DFT results

TiNiGa in No. 107
functional: r2SCAN
ρ: 7.205 g/cm3
mean NN distance: 2.521 Å
lattice parameter a: 2.897 Å
unit cell dimension c: 9.680 Å
mean distance between the titanium site and the 14 closest atoms: 2.803 Å

Te2Se in No. 63
functional: r2SCAN+D3(BJ)
ρ: 5.906 g/cm3
mean NN distance: 2.830 Å
lattice parameter a: 5.786 Å
lattice constant b: 8.118 Å
unit cell dimension c: 8.002 Å
shortest Te nearest-neighbor distance: 2.798 Å

indium(III) phosphide, under biaxial strain of -2% in the (110) plane
functional: HSE06
ρ: 4.835 g/cm3
mean NN distance: 2.525 Å
shortest P–neighbor distance in the first coordination shell: 2.525 Å
longest P–neighbour distance in the first coordination sphere: 2.544 Å
strain perpendicular to the (110) plane: 1.457 %
measured: unstrained InP (cubic -43m, F-43m): density = 4787 kg/m³

SrCa2O3 in No. 71
functional: r2SCAN
ρ: 3.778 g/cm3
mean NN distance: 2.331 Å
lattice parameter a: 3.482 Å
lattice constant b: 4.634 Å
unit cell dimension c: 11.76 Å
mean distance between the calcium site and the 5 closest atoms: 2.293 Å

TiCuAl in No. 129
functional: r2SCAN
ρ: 5.303 g/cm3
mean NN distance: 2.621 Å
lattice parameter a: 2.844 Å
unit cell dimension c: 10.72 Å
mean distance between the titanium site and the 14 closest atoms: 3.005 Å

caesium calcium iodide in No. 63
functional: r2SCAN
ρ: 4.105 g/cm3
mean NN distance: 3.297 Å
lattice parameter a: 4.663 Å
lattice constant b: 15.90 Å
unit cell dimension c: 12.09 Å
mean distance between the calcium site and the 6 closest atoms: 3.158 Å
measured: CsCaI3 (Pnma): density = 4.1 g/cm³ (single crystal)

Y2S3 in P-3m1
functional: PBEsol
ρ: 4.032 g/cm3
mean NN distance: 2.700 Å
lattice parameter a: 4.299 Å
unit cell dimension c: 7.048 Å
mean first-shell distance ⟨R⟩ for the S site: 2.814 Å
measured: Y2S3 (monoclinic, P21/m): density = 3.87 g/cm³ (theoretical density)

TiCuZnGe in No. 47
functional: r2SCAN
ρ: 7.348 g/cm3
mean NN distance: 2.640 Å
lattice parameter a: 3.721 Å
lattice constant b: 3.746 Å
unit cell dimension c: 4.044 Å
mean distance between the germanium site and the 12 closest atoms: 2.715 Å